Computed values

Task: estimate the transition-state theory on rev-vdW-DF2//r²SCAN+rVV10 result for the reaction MoO2Cl2 → MoO2Cl* + Cl* at a full inhibitor layer of (dimethylamino)trimethylsilane (bound by SiMe3(NMe2) → SiC3H9* + C2H6N*; 1.3 per nm²), less one molecule per cell, on bare C54-TiSi2(001) (1.57 nm² cell, gas at 10 Pa) (remark: not checked against measurements; its electronic state is in doubt; the slab has a lower form; with estimated vibrations).
Answer: log10 of the forward rate per site in s⁻¹ at 400 °C, ignoring the reverse reaction 4.2

Task: estimate the transition-state theory on optB88-vdW//r²SCAN+rVV10 result for the reaction [C5H4N]* + HfI4 → I* + [C5H4N]HfI3* at a full inhibitor layer of pyridine (bound by pyridine → C5H4N* + ½ H2; 4.7 per nm²), less one molecule per cell, on bare Cu(111) (1.48 nm² cell, gas at 10 Pa) (remark: not checked against measurements; a higher saddle may lie on the way; with estimated vibrations).
Answer: log10 of the forward rate per site in s⁻¹ at 250 °C, ignoring the reverse reaction 3.9

Q: What does transition-state theory on optB88-vdW//r²SCAN+rVV10 give for the reaction CF3COOH → O2CCF3* + H* (with the H going to the surface's N) on bare (100) face of TiN (lateral cell area 1.16 nm², under 10 Pa of gas) (remark: r2SCAN+rVV10 missed its lab check on sticking probabilities; no saddle was found)?
A: The log10 of the forward rate per site in s⁻¹ at 250 °C, ignoring the reverse reaction is 4.3.

Task: estimate the transition-state theory on r²SCAN+rVV10 result for the reaction Hhfac → C5HO2F6* + H* (Hhfac = hexafluoroacetylacetone (enol)) on a-Si3N4 slab terminated by NH2 (4.3 nm⁻²) and NH (4.3 nm⁻²) (lateral cell area 1.16 nm², under 10 Pa of gas) (remark: this method missed its lab check on sticking probabilities; its edge-sharing tetrahedra may be unusually reactive; no saddle was found; one patch of a glass that a learned potential made; the slab has a lower form).
Answer: log10 of the forward rate per site in s⁻¹ at 250 °C, ignoring the reverse reaction 4.2